Task: estimate the rev-vdW-DF2 result for a sheet of Bi3Te4 [R-3m] (2 layers).
Answer: cleavage energy Ecl 0.37 J/m^2